Al(CH3)I2* dissociation to Al(CH3)I* + I* at the (110) surface of molybdenum was studied in rev-vdW-DF2 (remark: this method missed its lab check; the path may not begin at the reactant's pose), where its energy of the transition state relative to the gas-phase reactant equals -0.92 eV.

the reaction Ru(cymene)(chd)* → Ru(cyclo[CH2CHCHCHCHCH])(cymene)* + H* on Ru(0001) precovered with 5.7 NH per nm² (1.59 nm² cell, chd: 1,3-cyclohexadiene, cymene: p-cymene) was studied in RPBE//rev-vdW-DF2 (remark: any barrier to entering the layer is left out), where its energy of the transition state relative to the gas-phase reactant equals 1.83 eV.